Simulation summary

DFT (PBE) run on monoclinic tantalum niobium nitride Ta5NbN6 [Cm, #8], at 5 GPa finished: volume = 11.4 Å³/atom
DFT (PBEsol) run on HgZnSe2 [P3m1] (remark: without LO-TO splitting) finished: highest zone-center phonon = 208 cm-1